Calculated properties

At the DFT-r2SCAN level, NaPbTi₂O₆ [C2/c] shows an average volume of sodium atoms by Bader partitioning of 9.4 Å3, an average volume of lead atoms by Bader partitioning of 17.5 Å3, an average volume of titanium atoms by Bader partitioning of 8.5 Å3 and an average volume of oxygen atoms by Bader partitioning of 17.7 Å3.
According to r2SCAN+rVV10, C10H8N4S [P3221] has an enthalpy of formation of 0.08 eV per atom.
According to DFT-r2SCAN, BiCuS [Pnma] has a S 3p electron count per atom (filled states) of 4.8 and a centre of gravity of the occupied S 3p states with respect to the Fermi energy of -4.52 eV.
According to DFT-r2SCAN, Mg₁₃Ir₃ [R3̄c] has a plasma frequency of 3.04 eV, a Fermi velocity v_F (rms) of 3.68 ×10⁵ m/s, a ρλ of 21.3 ×10⁻¹⁶ Ω m², a minimum plasma energy ħω_p of 3.00 eV, a largest principal plasma frequency of 3.13 eV and a figure of merit ρλ along the optimal transport axis of 19.7 ×10⁻¹⁶ Ω m².
At the DFT-r2SCAN level, Ni₂Cu₃Zn₃ [P6̄2m] shows a Ni 3d electron count per atom (filled states) of 9.1, a centre of gravity of the occupied Ni 3d states with respect to the Fermi energy of -1.68 eV, a Cu 3d electron count per atom (filled states) of 9.8, a centre of gravity of the occupied Cu 3d states with respect to the Fermi energy of -2.97 eV, a Zn 3d electron count per atom (filled states) of 10 and a centre of gravity of the occupied Zn 3d states with respect to the Fermi energy of -7.44 eV.
According to DFT-r2SCAN, CaSn2O2(PO4)2 [Fddd] has a band-gap shift per unit pressure of 38.0 meV/GPa, a calculated volume deformation potential of the band gap a_V of -4.72 eV, a calculated volume deformation potential of the minimum direct band gap of -4.64 eV and an inverse volume compressibility of 124 GPa.
According to DFT-r2SCAN, SrHF [Pnma] has an a-axis hole effective mass of 2.9 m_0, a m_h* (∥ c) of 2.9 m_0 and a b-axis hole mass m_h,b of 5.6 m_0.
At the DFT-r2SCAN level, fcc Rb shows an enthalpy of formation of 0.00 eV per atom.
At the r2SCAN+rVV10 shifted to the HSE06 gap level, C₇H₁₁LaN₁₀O₆ [I2₁2₁2₁] shows a lowest photon energy with direct absorption coefficient α_dir ≥ 1 μm⁻¹ of 4.79 eV, a calculated offset of the absorption onset above the band gap of 0.09 eV, a lowest photon energy with direct absorption coefficient α_dir ≥ 10 μm⁻¹ of 4.86 eV, a direct absorption coefficient at 589 nm of 0.00 per μm and a theoretical maximum power conversion efficiency of a 0.5 μm thick solar cell from direct absorption of 0.0 %.
According to r2SCAN+rVV10, Na₃Sr₃Bi₂P [P6̄2m] has a Sr quadrupolar coupling magnitude of 20.3 MHz, a highest zero-field quadrupole resonance frequency of the Sr nuclei of 3.36 MHz, an electric field gradient (EFG) V_zz at bismuth nuclei of -8.20 ×10²¹ V/m², an asymmetry parameter of the electric field gradient at Bi of 0.00, a Bi quadrupolar coupling magnitude of 83.6 MHz and a highest zero-field quadrupole resonance frequency of the Bi nuclei of 13.9 MHz.
According to DFT-r2SCAN, Ti₆PdSn [Pm3̄] has an atomic volume of 16.9 A^3/atom.
According to r2SCAN+rVV10, SiH₂Br₆ [C2/c] has an atomic volume of 28.0 A^3/atom.
According to DFT-r2SCAN, Sc₂Cu₂In [P4/mbm] has a stiffness coefficient c11 of 161 GPa, a stiffness coefficient c12 of 61.0 GPa, a stiffness coefficient c13 of 70.0 GPa, a stiffness coefficient c33 of 123 GPa, a stiffness coefficient c44 of 61.9 GPa and a stiffness coefficient c66 of 50.6 GPa.
At the DFT-r2SCAN level, LiAc2TcO6 [P21/c] shows an average Bader charge of Li of 0.90 e, an average Bader charge of Ac of 2.29 e, an average Bader charge of Tc of 2.26 e and an average Bader charge of O of -1.29 e.
At the r2SCAN+rVV10 level, Rb2Ni2UTe4 [P-1] shows a net magnetic moment μ of 0.00 Bohr magnetons per atom.
According to DFT-r2SCAN, CaY₄S₇ [Cm] has an average Bader charge of Ca of 1.51 e, an average Bader charge of Y of 2.04 e and an average Bader charge of S of -1.38 e.